Calculations on rhombohedral LiCa₂Pd₃ (R3̄m, no. 166) with DFT (r2SCAN) yield an energy of formation of -0.6 eV per atom. With r2SCAN+rVV10, we obtain for triclinic C₁₅H₁₂BF₄N₃O (P1̄, no. 2) an energy of formation of -0.5 eV per atom. Calculations on orthorhombic K₂NbO₂F₃ (Pnma, no. 62) with DFT (r2SCAN) yield an energy of formation of -3.1 eV per atom. Calculations on C12H22Cl2CoN2O12 (P-1) with r2SCAN+U+rVV10 yield an energy of formation of -0.7 eV per atom.